First-principles data

monoclinic CuCrBr4 (space group P2/m, monoclinic) by hybrid DFT (HSE06) => max. atomic spin moment ms 3.008 Bohr magnetons
CsNiCl3 (space group P63/mmc) by DFT-LDA => max. atomic spin moment ms 1.405 Bohr magnetons; vs lab value: ordered moment 1.04 μB (for Ni, neutron scattering)
triclinic ordered W0.5Mo0.5Se2 (space group P-1, triclinic), Sb on the Mo site (Sb(Mo)), 1 in 4 by hybrid DFT (HSE06) => max. atomic spin moment ms 0.473 Bohr magnetons
tetragonal B2SbAs (space group P-4m2, tetragonal), neutral As-site vacancy (V(As)), 32-atom cell by PBE+D3 => max. atomic spin moment ms 0.232 Bohr magnetons
monoclinic Mg5Zn2O7 (space group C2/m, monoclinic), neutral Mg-site vacancy (V(Mg)) (site 3 of 3), 42-atom cell by DFT (PBE) => max. atomic spin moment ms 0.177 Bohr magnetons
MnBi2Te4 (space group R-3m), sheet, 2 layers by SCAN => max. atomic spin moment ms 4.331 Bohr magnetons
monoclinic ordered In0.6Ga0.4P0.2As0.8 (space group Cm, monoclinic), neutral In-site vacancy (V(In)) (next to 3 As and 1 P), 30-atom cell by DFT (PBE) => max. atomic spin moment ms 0.099 Bohr magnetons
cubic GeTiO4 (space group F-43m, cubic), neutral Ti-site vacancy (V(Ti)), 24-atom cell by DFT (PBEsol) (remark: doubtful) => max. atomic spin moment ms 0.724 Bohr magnetons
low cristobalite (silica), neutral interstitial H (H(i)), 24-atom cell by DFT (PBEsol) (remark: doubtful) => max. atomic spin moment ms 0.251 Bohr magnetons
trigonal AlBN2 (space group P3m1, trigonal), neutral Al-site vacancy (V(Al)), under -1% of biaxial strain in the (0001) plane, 36-atom cell by DFT (PBEsol) (remark: doubtful) => max. atomic spin moment ms 0.475 Bohr magnetons
tetragonal tin(IV) fluoride (space group I4/mmm, tetragonal), O on the F site (O(F)) (1-fold site), under +0.8% of biaxial strain in the (001) plane, 5% O by rev-vdW-DF2 (remark: doubtful: differences from other cells or methods may come from unequal k-meshes, smearings or other settings) => max. atomic spin moment ms 0.743 Bohr magnetons
hexagonal Co3Zn2O8 (space group P63mc, hexagonal) by DFT (PBEsol) => max. atomic spin moment ms 0.632 Bohr magnetons
manganese aluminate spinel by DFT (r2SCAN) => max. atomic spin moment ms 4.440 Bohr magnetons; vs lab value: ordered moment 3.7 μB (spinel, for Mn, neutron diffraction)
zinc oxide, film, in (110) orientation,, about 9 Å thick, with Fe for the outermost Zn by HSEsol => max. atomic spin moment ms 3.627 Bohr magnetons
MnPBr (space group Pca21), (100) surface, 11.7 Å film by DFT (PBE) (remark: not the ground state) => max. atomic spin moment ms 3.581 Bohr magnetons
rhombohedral ordered ZnSe0.5Te0.5 (space group R3m, rhombohedral), neutral Zn-site vacancy (V(Zn)) (next to 1 Se and 3 Te), 28-atom cell by DFT-LDA => max. atomic spin moment ms 0.000 Bohr magnetons